We ran harmonic transition-state theory on r2SCAN+rVV10//rev-vdW-DF2 on the reaction Rh(acac)3* → Rh(acac)2* + acac* on Rh(211) precovered with 11.2 B per nm² (1.78 nm² cell, acac: acetylacetonate) (remark: the same calculation in rev-vdW-DF2 missed its lab check on clean surfaces' barriers; the energy of spin polarization is rev-vdW-DF2's; DFT didn't follow the whole path; the slab's lower magnetic state isn't used; may be too fast, as any rise to the separated fragments isn't counted) and found that its log10 of the probability of reaction per surface impingement from the gas at 300 °C is 0.0.

We ran harmonic transition-state theory on RPBE//rev-vdW-DF2 on the reaction Mo((CH3)3CN)2(N(CH3)2)2* → Mo((CH3)3CN)2(CH3NCH2)(N(CH3)2)* + H* on Mo(321) precovered with 7.8 H per nm² (cell cross-section 1.67 nm^2) (remark: may be too fast, as any rise to the separated fragments isn't counted) and found that its log10(sr) at 300 °C, with sr the reactive sticking coefficient without blocking by the layer is -18.2.

We ran harmonic transition-state theory on RPBE//rev-vdW-DF2 on IrCl(CO)3* → IrCl(CO)2* + CO* on Ir(111) precovered with 11.6 Al atoms/nm² (cell cross-section 1.03 nm^2) (remark: the search may have missed a lower arrangement of the layer; the path may rise further; only an estimate, as no saddle converged; may be too fast, as any rise to the separated fragments isn't counted; further bonds break past the saddle) and found that its log10 of the probability of reaction per surface impingement from the gas at 300 °C is -10.8.

We ran harmonic transition-state theory on optB88-vdW//rev-vdW-DF2 on the reaction MoO2Br2* → MoOBr2* + O* on Si-terminated tetragonal MoSi2(112) precovered with 6.5 CH3 per nm² (cell cross-section 1.24 nm^2) (remark: the same calculation in rev-vdW-DF2 missed its lab check on clean surfaces' barriers; the layer has a lower arrangement that the search missed; the saddle has no imaginary mode on a rigid slab; the surface itself rearranges; the layer rearranges into a higher form than its reference, and a lower one may exist; may include a further rebuilding of the surface; may be too fast, as any rise to the separated fragments isn't counted) and found that its log10(sr) at 300 °C, with sr the reactive sticking coefficient without blocking by the layer is 0.0.

We ran harmonic transition-state theory on optB88-vdW//rev-vdW-DF2 on AlH(CH3)2* → AlH(CH3)* + CH3* on I-precovered, Al-terminated Al3Ti(110) (6.4 I/nm²) (cell cross-section 1.4 nm^2) (remark: the same calculation in rev-vdW-DF2 missed its lab check on clean surfaces' barriers; the layer has a lower arrangement that the search missed; the surface itself rearranges; counts from the reactant's rearranged layer; any barrier to entering the layer is left out) and found that its log10(sr) at 300 °C, with sr the reactive sticking coefficient without blocking by the layer is -2.4.

When HCOOH(a) → HCOO(a) + H(a) on the Ru(0001) surface with a preadsorbed oxygen density of 9.8 atoms/nm² (cell cross-section 1.02 nm^2) is calculated with harmonic transition-state theory on rev-vdW-DF2 (remark: this method missed its lab check on clean surfaces' barriers; any barrier to entering the layer is left out), the log10(sr) at 300 °C, with sr the reactive sticking coefficient without blocking by the layer is -1.7.

We ran harmonic transition-state theory on r2SCAN+rVV10//rev-vdW-DF2 on the reaction AlCl3* → AlCl2* + Cl* on Al/Co-terminated CoAl(110) precovered with 6.6 CO per nm² (0.91 nm² cell) (remark: the same calculation in rev-vdW-DF2 missed its lab check on clean surfaces' barriers; the saddle has no imaginary mode on a rigid slab; the layer rearranges into a higher form than its reference, and a lower one may exist; the slab's lower magnetic state isn't used; may be too fast, as any rise to the separated fragments isn't counted) and found that its log10(sr) at 300 °C, with sr the reactive sticking coefficient without blocking by the layer is -1.2.

We ran harmonic transition-state theory on RPBE//rev-vdW-DF2 on the reaction Si2H6* → SiH3SiH2* + H* on Ru/Si-terminated CsCl-type RuSi(110) precovered with 13.4 O per nm² (0.97 nm² cell) (remark: the layer has a lower arrangement that the search missed; the saddle has no imaginary mode on a rigid slab; the surface itself rearranges; may include a further rebuilding of the surface; any barrier to entering the layer is left out; DFT didn't follow the whole path) and found that its log10(sr) at 300 °C, with sr the reactive sticking coefficient without blocking by the layer is -12.2.